trigonal TiSiC$_2$(11$\bar{2}$0) surface (space group P3m1), 6.5 Å thick film by DFT (PBEsol) → calculated band gap E$_g$ 0.8 eV